the elementary step CH3NC(CH3)NCH2* + * → CH3NC(CH3)NCH* + H* on Ru(10-15) was studied in optB88-vdW//rev-vdW-DF2 (remark: the same calculation in rev-vdW-DF2 missed its lab check), where its forward barrier Ea,fwd, referenced to the adsorbed reactant equals 0.88 eV and its ETS − E(gas-phase reactant) equals -2.82 eV. Within r2SCAN molecular dynamics, the recoil ejection of F from the surface of α-quartz SiO2(0001) with 9.7 geminal silanols per nm², then modified (added HF: 0.7 per nm²) (outward normal impulse on the fluorine atom, bound to 1 surface silicon atom and recessed 2.44 Å from the highest atom, recoil energy 10.22 eV, one trajectory in a 1.44 nm² cell at 0 K) is found to have a perpendicular kinetic energy E⊥ of F at 5.39 fs of 9.00 eV, a perpendicular kinetic energy E⊥ of F at 11.33 fs of 6.73 eV, a perpendicular kinetic energy E⊥ of F at 16.97 fs of 5.00 eV, a perpendicular kinetic energy E⊥ of F at 25.81 fs of 3.27 eV, a perpendicular kinetic energy E⊥ of F at 34.54 fs of 2.38 eV and a perpendicular kinetic energy E⊥ of F at 45.2 fs of 1.88 eV. the gas-phase reaction e + CF2BrI → CF2I + Br⁺ + 2e was studied in PBE0-D3(BJ)//ωB97X-D3(BJ), where its 0 K thermochemical threshold energy equals 14.37 eV. gaseous SnClBr2 (name: dibromochlorotin) was studied in CCSD(T)//ωB97X-D3(BJ) (remark: not checked against measurements), where its ionisation energy (vertical) equals 9.17 eV, its adiabatic ionization energy (AIE) equals 8.35 eV, its VEA equals 3.36 eV, its electron affinity (adiabatic) equals 4.09 eV and its vertical detachment energy (VDE) of the anion equals 4.51 eV.